With r2SCAN+rVV10, we obtain for Cs4OCl2 (C2/m) an energy offset between the first and second valence bands of 0.03 eV.

With r2SCAN+rVV10, we obtain for KInGa₂Br₈ (P3̄, trigonal) an energy offset between the first and second valence bands of 0.91 eV.

With r2SCAN+rVV10, we obtain for Ba₂CeAg₂Se₅ (C2/m, monoclinic) an energy offset between the first and second valence bands of 0.10 eV.

With r2SCAN, we obtain for KBa₂LaF₈ (I4̄m2, tetragonal) an energy offset between the first and second valence bands of 0.00 eV.

With r2SCAN+rVV10, we obtain for KHC₄O₄F₂ (Pbcm, orthorhombic) an energy offset between the first and second valence bands of 0.00 eV.

Calculations on Ba3Br5Cl (C2/c) with r2SCAN+rVV10 yield an energy offset between the first and second valence bands of 0.00 eV.

With r2SCAN+rVV10, we obtain for RbLi2YBr6 (R3) an energy offset between the first and second valence bands of 0.00 eV.

With r2SCAN, we obtain for Ba₅Bi₂O₁₀ (Cc, monoclinic) an energy offset between the first and second valence bands of 0.00 eV.

Calculations on C₁₄H₁₆O₅ (P1̄, triclinic) with r2SCAN+rVV10 yield an energy offset between the first and second valence bands of 0.06 eV.

Calculations on Sm₂Te₄O₁₁ (C2/c, monoclinic) with r2SCAN yield an energy offset between the first and second valence bands of 0.15 eV.

Calculations on C32H22Cl2N2O4Pd (P-1) with r2SCAN+rVV10 yield an energy offset between the first and second valence bands of 0.00 eV.

Calculations on BaAg₂GeF₈ (P2/m, monoclinic) with r2SCAN yield an energy offset between the first and second valence bands of 0.35 eV.